Computed values

Formula  Symmetry  Theory  Density of states within about 0.2 eV of the Fermi level [states/eV per atom]
trinickel diselenide  Cmcm  r²SCAN  0.763
Ga5NAs3Sb  R3m  WC  0.084